First-principles data

formula  space group  case  method  result  measured
θ-Al2Cu  -  (100) plane strained biaxially by +2.4%  HSE06  calculated band gap 0.00 eV  unstrained Al2Cu (Al2Cu type, I4/mcm): band gap 0 eV (a metal, no gap)
Bi2La  Cmcm, #63  -  GGA-PBEsol  formation energy -0.78 eV/atom  -